Calculated properties

With r²SCAN, we obtain for Ba₂ZnSi₂O₇ (space group C2/c, #15) (at 600 K) a heat-carrier mean free path (median) of 17 nm, a median speed of heat-carrying phonons of 2.6 km/s and a median relaxation time τ of the heat carriers of 5.1 ps.
With r²SCAN+rVV10, we obtain for AgAlGeSe₄ (space group I4̄, #82) (at 600 K) a heat-carrier mean free path (median) of 24 nm, a median speed of heat-carrying phonons of 1.7 km/s and a median relaxation time τ of the heat carriers of 13 ps.
Calculations on CaLaCrTiO₆ (space group Pc, #7) (at 300 K) with r²SCAN+U yield a heat-carrier mean free path (median) of 71 nm, a median speed of heat-carrying phonons of 3.8 km/s and a median relaxation time τ of the heat carriers of 13 ps.
Calculations on Ba₂Cu₃O₅ (space group Cmmm, #65) (at 300 K) with r²SCAN yield a heat-carrier mean free path (median) of 24 nm, a median speed of heat-carrying phonons of 2.8 km/s and a median relaxation time τ of the heat carriers of 8.0 ps.
Calculations on CrVO4-type TiPO₄ (at 600 K) with r²SCAN+U yield a heat-carrier mean free path (median) of 17 nm, a median speed of heat-carrying phonons of 3.9 km/s and a median relaxation time τ of the heat carriers of 4.2 ps.
Calculations on Rh₂(SeO₃)₃ (space group P6₃/m, #176) (at 600 K) with r²SCAN yield a heat-carrier mean free path (median) of 33 nm, a median speed of heat-carrying phonons of 2.4 km/s and a median relaxation time τ of the heat carriers of 13 ps.
With r²SCAN, we obtain for rock-salt HfC (at 300 K) a heat-carrier mean free path (median) of 110 nm, a median speed of heat-carrying phonons of 2.3 km/s and a median relaxation time τ of the heat carriers of 40 ps.
With r²SCAN, we obtain for CsZn₄(BO₃)₃ (space group P2/c, #13) (at 300 K) a heat-carrier mean free path (median) of 22 nm, a median speed of heat-carrying phonons of 1.9 km/s and a median relaxation time τ of the heat carriers of 9.0 ps.